Compound, Case, Theory, Remark, Result
one Al interstitial in FSG (SiOF) with 7% F, "q = +2, average of the lowest-energy sites of the cells", r2SCAN meta-GGA, the glass is a bond-switching model, net Bader charge of Al 1.89 e; net magnetic moment (spin) 1 μB
the gas-phase dissociative ionization e⁻ + Ta(NMe2) → Ta⁺ + NMe2 + 2 e⁻, -, CCSD(T)//ωB97X-D3(BJ), not checked against measurements; an atom's spin-orbit lowering may be too small, 0 K thermochemical limit for the reaction 11.20 eV
atomic Cl on the Ir(111) surface, "1.7 Cl atoms/nm², most stable site", r2SCAN+rVV10 on rescaled rev-vdW-DF2 geometries, the same calculation in rev-vdW-DF2 missed its lab check on pure metals, "adsorption energy (Cl taken from gaseous HCl minus ½ H2, negative if exothermic) -0.99 eV"
"gallium zinc oxide (amorphous, 1 Ga per 1 Zn)", "Ga atom (bonded to 4 O at 1.80 to 1.87 Å), quenched sample no. 1, free of defects", r2SCAN with semicore states, such values missed their lab check; a learned potential made the glass, ⁷¹Ga quadrupole coupling C_Q (eQV_zz/h) 18.0 MHz
"La-doped, O-deficient tetragonal ZrO2 (P42/nmc) with La on 12.5% of cation sites and compensating vacancies on 3.12% of O sites", "0% biaxial strain relative to the polar phase's (111) plane, lowest-energy orientation for this phase, one Zr28La4O62 SQS cell", DFT (PBEsol), "not checked against measurements; the tetragonal cell is distorted, and is tetragonal only on average", shortest pseudocubic lattice parameter 5.150 Å; intermediate pseudocubic lattice constant 5.153 Å; pseudocubic long-axis length 5.205 Å
non-crystalline Si3N4 with 4.3 surface NH2 and 4.3 surface NH per square nanometer, "butanethiol adsorbed, cell footprint 1.16 nm²", r2SCAN+rVV10, not checked against measurements; one patch of a glass that a learned potential made; the slab has a lower form, non-dissociative adsorption energy (negative if bound) -0.77 eV
a parallel bilayer of WS2 sliding from AbA BcB to AbA CaC stacking, "at +4% biaxial strain, sites lettered from the bottom, anions in capitals", rev-vdW-DF2, the same calculation in r2SCAN+rVV10 missed its lab check; sensitive to the choice of valence shells, Frenkel–Kontorova soliton width for a shear wall 3.63 nm
"Si0.5Ge0.5(100)-(2×1), one H per dimer atom, with 1.6 HF nm⁻² adsorbed", "reaction HF(g) → HF(surface, split or whole), simulation cell with a 1.23 nm² cross-section parallel to the surface", r2SCAN+rVV10, "this method missed its lab check on metals; a rebuilt layer, which a real surface needn't reach; one random arrangement of the alloy", "integral reaction energy at this coverage, averaged from zero coverage -1.35 eV; mean reaction energy between 0.8 nm⁻² and this coverage -1.49 eV"